Relaxed structures from a DFT study of the bcc W(110) / Mo-terminated A15 Mo3Si(001) junction

They can include metastable forms and reference structures, such as a clean host or a free molecule. Learned potentials proposed many of the starting structures, and made any amorphous part.

One of the parted halves (Mo78Si24), relaxed in r2SCAN with the first 48 atoms held:
102
Lattice="10.9492 0 0 4.0138 13.0211 0 0 0 34" pbc="T T F"
Si 7.199 0.515 22.456
Mo 2.806 1.055 22.456
Mo 4.962 2.145 22.456
Si 11.518 2.685 22.456
Mo 7.125 3.225 22.456
Mo 9.281 4.315 22.456
Si 4.888 4.855 22.456
Mo 11.443 5.395 22.456
Mo 2.651 6.485 22.456
Si 9.206 7.025 22.456
Mo 4.813 7.566 22.456
Mo 6.969 8.655 22.456
Si 13.525 9.196 22.456
Mo 9.131 9.736 22.456
Mo 11.288 10.825 22.456
Si 6.894 11.366 22.456
Mo 13.45 11.906 22.456
Mo 4.658 12.996 22.456
Mo 9.359 1.6 23.678
Mo 2.728 3.77 23.678
Mo 7.047 5.94 23.678
Mo 11.366 8.11 23.678
Mo 4.735 10.281 23.678
Mo 9.054 12.451 23.678
Mo 1.145 1.599 24.901
Si 3.884 1.6 24.901
Mo 6.623 1.601 24.901
Mo 5.464 3.769 24.901
Si 8.203 3.77 24.901
Mo 10.942 3.771 24.901
Mo 4.311 5.942 24.901
Mo 9.783 5.939 24.901
Si 12.522 5.94 24.901
Mo 3.152 8.109 24.901
Si 5.891 8.11 24.901
Mo 8.63 8.112 24.901
Mo 7.471 10.279 24.901
Si 10.21 10.281 24.901
Mo 12.948 10.282 24.901
Mo 11.79 12.45 24.901
Mo 6.318 12.452 24.901
Si 14.528 12.451 24.901
Mo 9.359 1.6 26.124
Mo 2.728 3.77 26.124
Mo 7.047 5.94 26.124
Mo 11.366 8.11 26.124
Mo 4.735 10.281 26.124
Mo 9.054 12.451 26.124
Mo 6.333 12.603 15.669
Mo 6.412 9.674 16.236
Mo 7.291 7.683 16.325
Mo 8.66 12.169 16.326
Mo 9.341 1.565 16.481
Mo 2.753 3.837 16.48
Mo 11.434 8.02 16.495
Si 7.18 0.459 17.447
Si 11.529 2.668 17.428
Mo 2.806 1.139 17.544
Si 4.921 4.898 17.512
Si 13.511 9.194 17.5
Mo 11.513 5.396 17.637
Mo 2.748 6.515 17.593
Si 9.326 6.924 17.624
Mo 8.806 9.551 17.57
Mo 11.188 10.725 17.649
Mo 4.623 12.991 17.636
Mo 5.029 2.186 17.659
Mo 7.149 3.211 17.696
Mo 9.371 4.251 17.659
Mo 4.968 7.685 17.692
Mo 13.357 11.887 17.674
Si 6.836 11.422 17.846
Mo 7.074 5.945 18.568
Mo 4.676 10.257 18.576
Mo 9.064 12.466 18.704
Mo 9.346 1.584 18.783
Mo 2.751 3.782 18.794
Mo 11.368 8.102 18.79
Mo 1.132 1.62 20.006
Si 3.888 1.6 20.006
Mo 6.64 1.598 20.007
Mo 5.456 3.776 20.012
Si 8.202 3.793 20.018
Mo 10.947 3.765 19.997
Mo 4.332 5.942 20.007
Mo 9.807 5.938 20.024
Si 12.547 5.947 20
Mo 3.144 8.12 20.009
Si 5.922 8.128 20.006
Mo 8.651 8.112 20.046
Si 10.177 10.28 19.971
Mo 12.912 10.264 20.007
Si 14.527 12.413 20.008
Mo 11.778 12.452 19.994
Mo 7.493 10.268 20.085
Mo 6.309 12.474 20.052
Mo 7.051 5.947 21.124
Mo 4.727 10.272 21.137
Mo 9.361 1.595 21.235
Mo 2.732 3.776 21.24
Mo 11.367 8.11 21.242
Mo 9.052 12.448 21.197

One of the parted halves (Mo78Si24), relaxed in r2SCAN with the first 48 atoms held:
102
Lattice="10.9492 0 0 4.0138 13.0211 0 0 0 34" pbc="T T F"
Si 7.199 0.515 22.456
Mo 2.806 1.055 22.456
Mo 4.962 2.145 22.456
Si 11.518 2.685 22.456
Mo 7.125 3.225 22.456
Mo 9.281 4.315 22.456
Si 4.888 4.855 22.456
Mo 11.443 5.395 22.456
Mo 2.651 6.485 22.456
Si 9.206 7.025 22.456
Mo 4.813 7.566 22.456
Mo 6.969 8.655 22.456
Si 13.525 9.196 22.456
Mo 9.131 9.736 22.456
Mo 11.288 10.825 22.456
Si 6.894 11.366 22.456
Mo 13.45 11.906 22.456
Mo 4.658 12.996 22.456
Mo 9.359 1.6 23.678
Mo 2.728 3.77 23.678
Mo 7.047 5.94 23.678
Mo 11.366 8.11 23.678
Mo 4.735 10.281 23.678
Mo 9.054 12.451 23.678
Mo 1.145 1.599 24.901
Si 3.884 1.6 24.901
Mo 6.623 1.601 24.901
Mo 5.464 3.769 24.901
Si 8.203 3.77 24.901
Mo 10.942 3.771 24.901
Mo 4.311 5.942 24.901
Mo 9.783 5.939 24.901
Si 12.522 5.94 24.901
Mo 3.152 8.109 24.901
Si 5.891 8.11 24.901
Mo 8.63 8.112 24.901
Mo 7.471 10.279 24.901
Si 10.21 10.281 24.901
Mo 12.948 10.282 24.901
Mo 11.79 12.45 24.901
Mo 6.318 12.452 24.901
Si 14.528 12.451 24.901
Mo 9.359 1.6 26.124
Mo 2.728 3.77 26.124
Mo 7.047 5.94 26.124
Mo 11.366 8.11 26.124
Mo 4.735 10.281 26.124
Mo 9.054 12.451 26.124
Mo 9.359 1.601 16.462
Mo 2.729 3.77 16.462
Mo 7.045 5.943 16.462
Mo 11.366 8.112 16.462
Mo 4.736 10.28 16.463
Mo 9.054 12.454 16.463
Si 7.2 0.516 17.433
Si 11.518 2.686 17.433
Si 4.888 4.856 17.433
Si 9.206 7.027 17.433
Si 13.525 9.197 17.434
Si 6.895 11.367 17.434
Mo 2.789 1.061 17.609
Mo 4.98 2.141 17.607
Mo 7.108 3.231 17.608
Mo 9.299 4.312 17.608
Mo 11.427 5.401 17.608
Mo 2.668 6.482 17.608
Mo 4.796 7.572 17.607
Mo 6.986 8.652 17.609
Mo 9.114 9.742 17.608
Mo 11.306 10.822 17.607
Mo 13.433 11.912 17.607
Mo 4.675 12.992 17.608
Mo 9.359 1.601 18.774
Mo 2.728 3.771 18.774
Mo 7.047 5.941 18.774
Mo 11.366 8.111 18.774
Mo 4.736 10.281 18.775
Mo 9.054 12.451 18.775
Mo 1.142 1.604 19.986
Si 3.885 1.6 19.997
Mo 6.626 1.596 19.985
Mo 5.461 3.774 19.985
Si 8.203 3.771 19.997
Mo 10.945 3.767 19.985
Mo 4.314 5.937 19.985
Mo 9.779 5.945 19.986
Si 12.522 5.941 19.997
Mo 3.149 8.115 19.985
Si 5.891 8.111 19.997
Mo 8.633 8.107 19.986
Mo 7.468 10.285 19.986
Si 10.21 10.281 19.997
Mo 12.952 10.277 19.986
Mo 6.321 12.447 19.986
Mo 11.786 12.455 19.986
Si 14.528 12.451 19.997
Mo 9.359 1.6 21.231
Mo 2.728 3.77 21.232
Mo 7.047 5.94 21.231
Mo 11.366 8.111 21.231
Mo 4.735 10.281 21.232
Mo 9.054 12.451 21.232
